Calculated properties

Formula & Symmetry & System & Theory & Remark & Result \\
\hline
vacancy-compensated Al-doped Pca2₁ HfO2, Al on 6.25% of cation sites and vacancies on 1.56% of O sites & - & (001) film at +1% biaxial strain, one quasi-random Hf30Al2O63 cell, single domain, axis 1 the long one and 3 along the polarization as counted from fluorite & DFT (LDA) & not checked against measurements & elastic constant C44 72 GPa; elastic constant C55 57 GPa; elastic constant C66 102 GPa \\
amorphous oxide of In and Ga in the atomic ratio 1:5 & - & Ga atom (bonded to 4 O; 2.31 Å from the defect) at an O vacancy holding two H (charge +2; as one H on metal and a hydroxyl; the missing O was bonded to 3 Ga; nearest metals Ga at 2.0 Å, Ga at 2.2 Å, Ga at 2.6 Å, Ga at 3.2 Å and Ga at 3.4 Å) & DFT (r2SCAN) & such values missed their lab check; a learned potential made the glass; the sign means little, as η is near 1 & quadrupole coupling C_Q of ⁷¹Ga -6.3 MHz; field-gradient asymmetry η 0.96 \\
monoclinic HfO2 & - & Zr(Hf) center, charge -1, spin 1/2, about C1 symmetry, nucleus: Zr with 7 O at 2.11 to 2.30 Å, part of the defect and with the most spin & r2SCAN on HSE06 geometries & not checked against measurements & quadrupole coupling eQVzz/h of ⁹¹Zr -22.9 MHz \\
gaseous Sn(vinyl)3⁻ & - & singlet, anion of: trivinyltin & ωB97X-D3(BJ) & - & Hirshfeld charge on the Sn atom 0.03 e; Hirshfeld charge on each vinyl ligand -0.35 e \\
single gas-phase pair of neutral Nb and La atoms & - & lowest electronic state found, head-on collision, by centre-of-mass energy & scalar-relativistic PBE0 & not checked against measurements & distance of closest approach (at 1000 eV) 0.708 Å; distance of closest approach (at 3000 eV) 0.510 Å \\
N on O's site in amorphous In-Zn oxide (In:Zn = 5:1) & - & at an O site originally bonded to Zn at 1.90 Å, In at 2.09 Å, In at 2.22 Å & DFT (r2SCAN) & a learned potential made the glass; not checked against measurements, and a related check on crystals missed; a single hole may be bound too weakly; one site in one model; in a larger cell the conduction band may take its electrons & transition level below conduction band (+1/0) -0.26 eV; transition level above valence band (+1/0) 1.29 eV \\
amorphous phase of In-Ga-Zn-O with 2:2:1 cation stoichiometry & - & Ga atom (bonded to 4 O at 1.87 to 1.90 Å), defect-free, quenched sample 2 & DFT (r2SCAN) & such values missed their lab check; a learned potential made the glass & quadrupole coupling C_Q of ⁷¹Ga -16.5 MHz; field-gradient asymmetry η 0.33 \\
a-InGaZnO4 (cooling rate 270 K/ps) & - & O atom (bonded to 1 In, 2 Ga and 1 Zn; 2.77 Å from the defect) at an O vacancy holding one H (charge -1; as H on metal; the missing O was bonded to 1 In, 1 Ga and 2 Zn; nearest metals Zn at 1.7 Å, Zn at 1.8 Å, Ga at 1.8 Å, In at 2.6 Å and Zn at 3.3 Å) & DFT (r2SCAN) & not checked against measurements; a learned potential made the glass; it may ionize in a larger cell; metals trap two of the electrons, and in HSE06 such forms are almost never as stable as charge +1; without the cell's charged background, about 0.2 eV higher per unit of positive charge; with the core hole its sign may differ & initial-state O 1s binding-energy shift (relative to its element's mean in the defect-free film) -0.01 eV; initial-state O 1s binding-energy shift (relative to the same atom without the defect) -0.34 eV \\
wurtzite BeO & P6_3mc, #186 & F(O) center, with the pure elements as reservoirs & hybrid DFT (HSE06) & not checked against measurements & formation energy with Fermi level in mid gap 1.51 eV; most stable charge with Fermi level in mid gap 1 e; formation energy with Fermi level at valence band top (charge +1) -3.27 eV; formation energy with Fermi level at valence band top (charge -1) 12.29 eV \\
gas-phase protolysis Si(CH3)3(N(CH3)2) + CH3OH → Si(CH3)2(N(CH3)2)(OCH3) + CH4 & - & - & ωB97X-D3(BJ) & - & activation entropy at 298 K and 1 bar (from separated reactants, singlet path) -181.1 J/(mol K); zero-point contribution to the activation enthalpy (from separated reactants, singlet path) -2.0 kJ/mol \\
initially unpassivated, dimerized diamond (100) in the symmetric (2×1) structure, after adsorbing 4.0 fluorine atoms per nm² & - & 1.01 nm² cell & rev-vdW-DF2//r2SCAN+rVV10 & r2SCAN+rVV10 missed its lab check on level shifts; r2SCAN+rVV10's magnetism here may be an artefact & shift of the vacuum level from the unmodified surface (against the potential deep in the slab) 0.47 eV \\
clean TiN(100) & - & (cyclopentadienyl)trimethoxohafnium adsorbed, 1.16 nm² cell & transition-state theory on optB88-vdW//r2SCAN+rVV10 & not checked against measurements; crowded by its periodic images & Arrhenius activation energy of molecular desorption (250 °C) 3.08 eV; log10 of the rate constant of molecular desorption in s⁻¹ (150 °C) -13.8; log10 of the rate constant of molecular desorption in s⁻¹ (250 °C) -6.8; log10 of the rate constant of molecular desorption in s⁻¹ (350 °C) -2.0; log10 of the rate constant of molecular desorption in s⁻¹ (450 °C) 1.4 \\
(Al2Ga)≡N• dangling bond near the Si3N4/polar Al0.25Ga0.75N interfaces & - & 0.8 Å into the Al0.25Ga0.75N from interface 2, the N face, (000-1), of Al0.25Ga0.75N against Si3N4, total charge 0, reaction: N-H + H′2 → N-H′ + HH′ & hybrid DFT (HSE06) & one path at one site in one model; an end point may not be fully relaxed; not checked against measurements & energy of the initial state relative to the neutral passivated site alone and H2 in the gas 0.41 eV \\
amorphous SiO2 with 4.1 OH per 100 Å² of surface & - & MoCl5 adsorbed on a full inhibitor layer of pinacolborane (bound by HBpin + H* → BC6H12O2* + H2; 2.8 per nm²), 1.45 nm² cell & r2SCAN+rVV10 & not checked against measurements; one patch of a glass that a learned potential made; the reference layer relaxed to a lower form; the slab has a lower form & molecular adsorption energy (negative if bound) -0.62 eV \\
Sr-doped m-HfO2 (P21/c), 3.12 cat% Sr, with 1.56% compensating O vacancies & - & clamped to the polar phase's (001) plane at -1% biaxial strain, in its own lowest orientation, one quasi-random Hf31SrO63 cell & HSE06 on r2SCAN+rVV10 geometries & not checked against measurements & energy relative to the polar Pca21 film -42.2 meV per formula unit \\
ethylcyclopentadienyl (EtCp) adlayer on Ru(10-15) & - & 1.69 nm² cell & r2SCAN+rVV10//rev-vdW-DF2 & not checked against measurements & mean formation energy per adsorbate (0.6 per nm², against CH4(g) and H2(g)) 4.96 eV; mean formation energy per adsorbate (1.2 per nm², against CH4(g) and H2(g)) 4.96 eV; mean formation energy per adsorbate (1.8 per nm², against CH4(g) and H2(g)) 5.01 eV; mean formation energy per adsorbate (2.4 per nm², against CH4(g) and H2(g)) 5.04 eV; mean formation energy per adsorbate (3.0 per nm², against CH4(g) and H2(g)) 5.59 eV; mean formation energy per adsorbate (4.1 per nm², against CH4(g) and H2(g)) 6.36 eV \\